Simulation summary

| formula | case | functional | remark | log10 of the rate of crossing the barrier in s⁻¹ (from the gas at 1 Torr, per free site, 25 °C) | log10 of the rate of crossing the barrier in s⁻¹ (from the gas at 1 Torr, per free site, 250 °C) | log10 of the rate of crossing the barrier in s⁻¹ (from the gas at 1 Torr, per free site, 600 °C) | log10 of the rate constant of crossing the barrier in s⁻¹ (from the adsorbed state, 25 °C) | log10 of the rate constant of crossing the barrier in s⁻¹ (from the adsorbed state, 250 °C) | log10 of the rate constant of crossing the barrier in s⁻¹ (from the adsorbed state, 600 °C) |
|---|---|---|---|---|---|---|---|---|---|
| α-quartz SiO2(10-10) with 7.6 vicinal silanols per nm² | etch step (*O)3Si(OH) + H2O(g) → (*O)2Si(OH)2 + *OH (H2O breaking the Si-O back bond, with a neighbouring group of the surface as the proton's relay), 1.31 nm² cell | transition-state theory on HSE06-D3(BJ)//r²SCAN+rVV10 with a ωB97M-V cluster correction | r2SCAN+rVV10 missed its lab check on barriers | -33.7 | -18.8 | -10.8 | -32.4 | -13.6 | -3.6 |